Computed values

Formula; Case; Theory; Remark; Result
zinc-blende SiGe; Co substitutional on Si, an ordered alloy, charge 0, spin 1/2, about C3v symmetry; DD-PBE0 on HSE06 geometries; may be spin-contaminated; "total cobalt spin population 1.43 electrons; total germanium spin population -0.30 electrons; total silicon spin population -0.13 electrons"
gas-phase protolysis Sc(Me-amd)Cp2 + HCl → Sc(Me-amd)CpCl + CpH; Me-amd: N,N'-dimethylacetamidinate; ωB97M-V//ωB97X-D3(BJ); -; "κ_Eck at 100 °C for the highest-lying TS 1.8; κ_Eck at 200 °C for the highest-lying TS 1.5; κ_Eck at 300 °C for the highest-lying TS 1.3; κ_Eck at 400 °C for the highest-lying TS 1.2"
H3PO4 attack on a Si(OSiH3)(OH)2-OSiH3 cluster representing SiO2 with Si–O bond rupture in aqueous medium; 4 further explicit waters, etchant at 1 mol/L, associative path; LC-ωPBE-D3(BJ)/SMD//B3LYP-D4; "this method missed its lab check; in ωB97M-V/SMD it lies below a neighboring minimum, so is no barrier from that side"; "relative free energy of the second transition structure (H transfer) at 25 °C, with the sum of the isolated reactants set to zero 62.8 kJ/mol; Gibbs free energy of TS3 (Si-O bond cleavage) relative to the separated reactants at 25 °C 66.4 kJ/mol"
homogeneous gas reaction ReCl5 + CH3 → ReCl4 + CH3Cl (abstraction route); -; ωB97X-D3(BJ); -; "first product's Hirshfeld charge on rhenium 0.44 e; C–Cl internuclear separation for the new bond in the second-listed product 1.77 angstrom; BO_Mayer(C–Cl) of the new bond in product 2 0.97; q(C) (Hirshfeld, second product) -0.08 e"
silicon-I; defect pair of a substitutional S atom and a substitutional Bi atom, charge 0, spin 1/2, about Cs symmetry, nucleus: Si with 1 S at 2.33 Å and 3 Si at 2.33 to 2.35 Å, with the most spin, mean of 2 alike; DD-PBE0 on HSE06 geometries; "probably depends on the cell's size; the isotropic part lacks core polarization"; "A_iso(²⁹Si) -24.4 MHz; ²⁹Si dipolar hyperfine coupling T (A∥ = a_iso + 2T) -10.1 MHz"
amorphous HfO2 capacitor with Ti3AlC(001) electrodes; "O atom (bonded to 3 Hf at 2.03 to 2.27 Å and 1 La at 2.28 Å; bonded to the added La; 3.4 Å into the amorphous HfO2 from the electrode's outer plane) at La on Hf's site (2.7 Å into the amorphous HfO2 from the electrode's outer plane) in a stack"; PBEsol ΔSCF on r²SCAN geometries; "atoms' shifts narrowly missed their lab check; one small model of the interface; the stack's own moments are left out"; "O 1s binding energy shift with respect to the same atom without the defect -0.22 eV; initial-state term of ΔEB(O 1s) relative to the same atom in the defect-free model -0.34 eV; core-hole screening contribution to the O 1s shift with respect to the same atom in the absence of the defect 0.12 eV"
formation of CH3CHOH* and H* from CH3CH2OH* on the Rh(111) slab with Cp preadsorbed at a surface density of 1.9 nm⁻²; 1.57 nm² cell; r²SCAN+rVV10//rev-vdW-DF2; "the same calculation in rev-vdW-DF2 missed its lab check on clean surfaces' barriers; the slab's lower magnetic state isn't used; it binds differently on the clean surface; the clean surface's cell may differ in width"; transition-state energy relative to that on the clean surface, both referenced to the gas phase 0.09 eV
reaction ZrCp2Cl2* → ZrCp2Cl* + Cl* on Si-terminated ZrSi2(021) (axes c < a < b); -; r²SCAN+rVV10//rev-vdW-DF2; "the same calculation in rev-vdW-DF2 missed its lab check; DFT didn't follow the whole path"; "transition-state energy relative to the adsorbed reactant 0.34 eV; transition-state energy relative to the gas-phase reactant -0.76 eV"